First-principles data

## gaseous Ga(OH)2, name: dihydroxogallium
binary-encounter-Bethe (BEB) theory on G0W0 levels//ωB97X-D3(BJ) results
remark: not checked against measurements
incident electron energy at maximum ionization cross section: 90 eV

## gaseous H2O2, name: hydrogen peroxide
binary-encounter-Bethe (BEB) theory on G0W0 levels//ωB97X-D3(BJ) results
remark: not checked against measurements
incident electron energy at maximum ionization cross section: 97 eV

## gaseous InMe2(nBu), name: butyldimethylindium
binary-encounter-Bethe (BEB) theory on G0W0 levels//ωB97X-D3(BJ) results
remark: not checked against measurements
incident electron energy at maximum ionization cross section: 72 eV

## gaseous SiMe2(OSiMe3)2, name: octamethyltrisiloxane
binary-encounter-Bethe (BEB) theory on G0W0 levels//ωB97X-D3(BJ) results
remark: not checked against measurements
incident electron energy at maximum ionization cross section: 72 eV

## gaseous InMe2(SMe), name: (methanethiolato)dimethylindium
binary-encounter-Bethe (BEB) theory on G0W0 levels//ωB97X-D3(BJ) results
remark: not checked against measurements
incident electron energy at maximum ionization cross section: 68 eV

## gaseous HI, name: hydrogen iodide
binary-encounter-Bethe (BEB) theory on G0W0 levels//ωB97X-D3(BJ) results
remark: not checked against measurements
incident electron energy at maximum ionization cross section: 54 eV

## gaseous SnH3(NHMe), name: trihydrido(methylamido)tin
binary-encounter-Bethe (BEB) theory on G0W0 levels//ωB97X-D3(BJ) results
remark: not checked against measurements
incident electron energy at maximum ionization cross section: 66 eV

## gaseous Te(SiH3)Cl, name: chloro(silyl)tellurium
binary-encounter-Bethe (BEB) theory on G0W0 levels//ωB97X-D3(BJ) results
remark: not checked against measurements
incident electron energy at maximum ionization cross section: 57 eV

## gaseous [InCl3]2, name: indium trichloride dimer
binary-encounter-Bethe (BEB) theory on G0W0 levels//ωB97X-D3(BJ) results
remark: not checked against measurements
incident electron energy at maximum ionization cross section: 74 eV

## gaseous SiMe2Br2, name: dibromodimethylsilane
binary-encounter-Bethe (BEB) theory on G0W0 levels//ωB97X-D3(BJ) results
remark: not checked against measurements
incident electron energy at maximum ionization cross section: 64 eV

## gaseous GeCl2Br2, name: dibromodichlorogermane
binary-encounter-Bethe (BEB) theory on G0W0 levels//ωB97X-D3(BJ) results
remark: not checked against measurements
incident electron energy at maximum ionization cross section: 64 eV

## gaseous SnFI3, name: fluorotriiodotin
binary-encounter-Bethe (BEB) theory on G0W0 levels//ωB97X-D3(BJ) results
remark: not checked against measurements
incident electron energy at maximum ionization cross section: 58 eV

## gaseous Si(CH2SiMe3)Cl3, name: trichloro(trimethylsilylmethyl)silane
binary-encounter-Bethe (BEB) theory on G0W0 levels//ωB97X-D3(BJ) results
remark: not checked against measurements
incident electron energy at maximum ionization cross section: 68 eV

## gaseous GeMe2Br, name: bromodimethylgermanium
binary-encounter-Bethe (BEB) theory on G0W0 levels//ωB97X-D3(BJ) results
remark: not checked against measurements
incident electron energy at maximum ionization cross section: 62 eV

## gaseous CH2ClBr, name: bromochloromethane
binary-encounter-Bethe (BEB) theory on G0W0 levels//ωB97X-D3(BJ) results
remark: not checked against measurements
incident electron energy at maximum ionization cross section: 66 eV